Computed values

* Mg2PtSi (space group P63/mmc): r2SCAN volumetric mass density 6.70 g/cm^3, formation energy with respect to competing phases -12 meV atom⁻¹, cohesive energy 4.11 eV per atom, DOS at the Fermi level 0.20 per eV per atom